When Ca3NbFe2S9 (space group P-3m1) is calculated with DFT (PBEsol), the ΔEf is -0.93 eV per atom. When scotlandite (lead sulfite) is calculated with r2SCAN meta-GGA, the electron band mass is 0.69 m₀. When rhombohedral Mg5Cd2S4Se3 (space group R3m, No. 160) is calculated with DFT (PBEsol), the calculated band gap Eg is 1.42 eV. We ran HSE06 hybrid DFT on tetragonal Zn4CoTi5 (space group P4/mmm, No. 123) and found that its DOS near EF (about ±0.2 eV) is 0.408 states/eV per atom. When cubic PdHf2Cr (space group Fm-3m, No. 225) is calculated with PET-OMat-S (machine-learned potential), the modulus of rigidity (Hill average) is 47.30 GPa, the Young's modulus (Voigt–Reuss–Hill average) is 128.6 GPa, the C11 is 211.1 GPa, the C12 is 121.9 GPa, the C44 is 49.21 GPa and the ν (Hill average) is 0.359. We ran rVV10 on monoclinic C5H10N2Te2 (space group C2/c, No. 15) (remark: without LO-TO splitting) and found that its highest phonon wavenumber at q = 0 (without LO–TO splitting) is 3073 cm^-1. We ran r2SCAN meta-GGA on rhombohedral VTiO3 (space group R3c, No. 161) (remark: not the ground state) and found that its total magnetic moment per atom is 0.60 μ_B/atom. When Ga6AlPSb6 (space group Imm2) (-2% biaxial strain in the (001) plane) is calculated with r2SCAN meta-GGA, the atomic volume is 26.9 Å³ per atom. We ran SevenNet-l3i5 (machine-learned potential) on orthorhombic SnCa3F2 (space group Cmcm, No. 63) and found that its ΔEf is -2.21 eV per atom. We ran HSE12s on trigonal PbTlSbBr6 (space group P312, No. 149) and found that its calculated band gap Eg is 2.87 eV. When monoclinic dysprosium disilicate (space group C2/m, No. 12) is calculated with HSE12, the electron band mass is 0.50 m₀. We ran DFT (PBEsol) on hexagonal GaMnO3 (space group P63/mmc, No. 194) and found that its reflectivity at 589 nm is 20.34 %, its refractive index n (λ = 589 nm) is 2.593, its extinction coefficient k at 589 nm is 0.332, its refractive index n (λ = 193 nm) is 1.594 and its extinction coefficient k at 193 nm is 1.157. When Ti2Nb4Ni9 (space group Cm) is calculated with MACE-MPA-0 (machine-learned potential), the atomic volume is 13.5 Å³ per atom. When tetragonal In3CuNd (space group I4mm, No. 107) is calculated with DFT (PBEsol), the total magnetic moment per atom is 0.70 μ_B/atom. We ran r2SCAN meta-GGA on ThCr2Si2-type Pd2BaAs2 (remark: without LO-TO splitting) and found that its highest phonon wavenumber at q = 0 (without LO–TO splitting) is 169 cm^-1. When tetragonal AgBaPO4 (space group I-4, No. 82) is calculated with r2SCAN meta-GGA, the optical absorption threshold at 10 per micron is 5.912 eV, the reflectivity at 589 nm is 6.663 %, the refractive index n (λ = 589 nm) is 1.696, the extinction coefficient k at 589 nm is 0.000, the refractive index n (λ = 193 nm) is 2.128 and the extinction coefficient k at 193 nm is 0.408. We ran PET-MAD-S 1.6+D3(BJ) (machine-learned potential) on stannite SnHgCu2Te4 and found that its atomic volume is 29.8 Å³ per atom. We ran HSE06 hybrid DFT on orthorhombic silver oxide (space group Pnma, No. 62) and found that its calculated band gap Eg is 0.00 eV. Measurements on Ag2O (Pn-3m) find a band gap of 1.4 eV (direct, approximate). When trigonal AlNiTlF6 (space group P312, No. 149) (+1.2% (0001) biaxial strain) is calculated with r2SCAN meta-GGA, the total magnetic moment per atom is 0.22 μ_B/atom. When B2 MnNi ([001] axis strained uniaxially by +2%) is calculated with WC, the total magnetic moment per atom is 2.14 μ_B/atom. When trigonal IrKO2 (space group P-3m1, No. 164) is calculated with HSE06 hybrid DFT, the bulk elastic modulus is 126 GPa. When trigonal Ti3SbO2 (space group P-3m1, No. 164) is calculated with LDA+U, the DOS near EF (about ±0.2 eV) is 0.808 states/eV per atom. When tetragonal cadmium orthosilicate (space group I4/mmm, No. 139) is calculated with B3LYP, the calculated band gap Eg is 2.50 eV. When rhombohedral ZrAl2BaO6 (space group R32, No. 155) is calculated with DFT (PBEsol), the atomic volume is 10.7 Å³ per atom.